We ran r2SCAN on orthorhombic SrZn(CN2)2 (Cmcm) (remark: has imaginary modes) and found that its largest imaginary phonon frequency is -43 cm^-1, its phonon cutoff frequency is 2247 cm^-1 and its zone-center wavenumber νLO of the highest longitudinal mode is 2247 cm^-1. When tetragonal GdGa6 intermetallic (P4/nbm) is calculated with r2SCAN (remark: has imaginary modes), the largest imaginary phonon frequency is -28 cm^-1 and the phonon cutoff frequency is 264 cm^-1. When cubic potassium strontium uranium oxide (K4SrU3O12) (Im-3m) is calculated with r2SCAN (remark: has imaginary modes), the largest imaginary phonon frequency is -55 cm^-1 and the phonon cutoff frequency is 815 cm^-1. When monoclinic TiGe2F8 (C2/m) is calculated with r2SCAN+U+rVV10 (remark: has imaginary modes), the largest imaginary phonon frequency is -104 cm^-1, the phonon cutoff frequency is 669 cm^-1 and the zone-center wavenumber νLO of the highest longitudinal mode is 669 cm^-1.